First-principles data

crystal & space group & case & functional & remark & lowest value of q among the stable charge states [e] \\
\hline
2H-molybdenum diselenide & - & Fe$_{\mathrm{Mo}}$ defect & DD-RSH-CAM & a charge may not be stable; this method missed its lab check & -4 \\
rhombohedral yttrium oxyfluoride & R$\bar{3}$m & Ir$_{\mathrm{Y}}$ defect & r2SCAN with HSE06 band edges & - & -2 \\